Simulation summary

formula & symmetry & system & functional & remark & result & measured \\
\hline
ordered TiWS₀.₅Se₃.₅ & P3m1 & - & vdW-DF2 & - & DOS within ~0.4 eV of EF 0.309 states/eV per atom & - \\
GdCo2Ge2 & I4/mmm & - & LDA+U & - & DOS within ~0.4 eV of EF 0.725 states/eV per atom; largest atomic spin magnetic moment 6.940 Bohr magnetons & - \\
CuAu₃Ag₂In₄Sn₂ & Pmm2 & - & vdW-DF-C09 & doubtful: the k-mesh, or the interpolation on it, may be too coarse & DOS within ~0.4 eV of EF 0.395 states/eV per atom & - \\
Pd₅AuCu₈ & Amm2 & at 2.5 GPa & PBEsol & doubtful: it relaxed to a cell whose proportions differ from the given one's by over 8% & DOS within ~0.4 eV of EF 0.437 states/eV per atom & - \\
ε-Co & P4₁32 & -3.6% biaxial strain in the (001) plane, other dimensions held & r²SCAN & - & DOS within ~0.4 eV of EF 0.834 states/eV per atom; spin polarization P close to the Fermi level -70.07 %; largest atomic spin magnetic moment 1.793 Bohr magnetons & unstrained Co (phase not stated): ordered moment = 1.71 μB (for Co, net of 3d and 4s parts, neutron diffraction) \\
MgFe₂Pd₉ & I4/mmm & I4/mmm order with 56% unlike pairs & N12 & - & DOS within ~0.4 eV of EF 0.985 states/eV per atom; spin polarization P close to the Fermi level -34.86 %; largest atomic spin magnetic moment 3.089 Bohr magnetons & - \\
SiSbTe₃ & P1 & - & OFR2 & - & DOS within ~0.4 eV of EF 0.383 states/eV per atom & - \\
ordered PtSe₁.₆Te₀.₄ & P3m1 & - & LDA & - & DOS within ~0.4 eV of EF 0.322 states/eV per atom & - \\
Co₅NiS₈ & F4̄3m & - & MS0 & - & DOS within ~0.4 eV of EF 0.579 states/eV per atom & - \\
Ba₄TeSI₂ & Imma & - & PBEsol & - & DOS within ~0.4 eV of EF 0.440 states/eV per atom; relative energy E_rel (reference: P2/m ordering) 4.566 meV atom⁻¹ & - \\
MoReS₂Te₂ & Cm & +3.6% shear strain between [001] and [010] & optB88-vdW & - & DOS within ~0.4 eV of EF 0.270 states/eV per atom & - \\
MnFeCd & Pnma & - & PBEsol & - & DOS within ~0.4 eV of EF 0.968 states/eV per atom; spin polarization P close to the Fermi level -34.39 %; Voigt–Reuss–Hill shear modulus 34.04 GPa; Hill-averaged Young's modulus 91.35 GPa; largest atomic spin magnetic moment 3.181 Bohr magnetons; Poisson's ratio (Hill) 0.342 & - \\